At the rev-vdW-DF2 level, CH2C(O)O adsorbed on Mo(321) shows a shortest C-Mo distance (adsorbate C, surface Mo) of 2.38 angstrom, a shortest H-Mo distance (adsorbate H, surface Mo) of 2.10 angstrom, a shortest O-Mo distance (adsorbate O, surface Mo) of 2.00 angstrom, a longest C-H bond length in the adsorbate of 1.14 angstrom, an intramolecular C–C bond length of the adsorbed species of 1.49 angstrom and a longest C-O bond length in the adsorbate of 1.33 angstrom.